Computed values

step from cyclo[CCH<sub>2</sub>CH<sub>2</sub>CHCHCH<sub>2</sub>CH<sub>2</sub>CH]* and O* (initial state) to cyclo[CCCH<sub>2</sub>CH<sub>2</sub>CHCHCH<sub>2</sub>CH<sub>2</sub>]* and OH* (final state) on the Ru(0001) facet / harmonic transition-state theory on optB88-vdW//rev-vdW-DF2 (remark: the same calculation in rev-vdW-DF2 missed its lab check on barriers) / log₁₀(k<sub>1</sub>/s⁻¹), forward step, per site with θ = 1 for each adsorbed reactant, T = 200 °C 2.1 / log₁₀(k<sub>1</sub>/s⁻¹), forward step, per site with θ = 1 for each adsorbed reactant, T = 300 °C 4.1 / log₁₀(k<sub>1</sub>/s⁻¹), forward step, per site with θ = 1 for each adsorbed reactant, T = 400 °C 5.5 / log10 k<sub>b</sub> (s⁻¹ per site, unit coverages) at 300 °C 4.9
H<sub>2</sub> dissociation (H<sub>2</sub>* → 2 H*) on Mo(321) with 5.4 preadsorbed SiCl per nm², cell cross-section 1.11 nm^2 / harmonic transition-state theory on r2SCAN+rVV10//rev-vdW-DF2 (remark: the same calculation in rev-vdW-DF2 missed its lab check on clean surfaces' barriers; an adsorbed state may be short-lived; it may split as it lands; the layer is metastable) / log10 k<sub>f</sub>(200 °C) in s⁻¹ 12.5 / log10 k<sub>f</sub>(300 °C) in s⁻¹ 12.6 / log10 k<sub>f</sub>(400 °C) in s⁻¹ 12.6